atomic I adsorbed on Co/Si-terminated CoSi(100) precovered with 1.9 (EtCp) per nm², 1.56 nm² cell
functional: rev-vdW-DF2
smallest bond length between I of the adsorbate and Co of the surface: 2.57 angstrom